Computed values

baddeleyite-type HfO2, vacancy on the O sublattice neighboring W on the Hf site (VO–WHf), O site surrounded by 3 Hf atoms averaging 2.08 Å away, m_tot(q = +3) = 1 μB, m_tot(q = +2) = 2 μB; DD-r2SCAN (remark: the spin is unsure; the pair isn't bound at some charges; the host also self-traps holes; such barriers missed their lab check, and real ones can be far lower); E_b,p (classical, CC diagram, q = +2 before capture) 1.10 eV; nonradiative hole capture barrier in the Marcus approximation, charge state +2 before capture 1.03 eV